First-principles data

Q: What does DFT-PBEsol give for Ge2Sn5Si [Cmm2] (-3% biaxial strain in the (001) plane)?
A: The mean density of states in a window of roughly ±0.2 eV centred on E$_F$ is 0.116 states/eV per atom, the energy relative to the unstrained structure is 13.15 meV/atom and the mean in-plane stress σ$_∥$ (positive = tensile) is -2.432 GPa.